Simulation summary

Y3ThO6 (P21/m) was studied in r²SCAN, where its volume equals 14.2 Å³ per atom.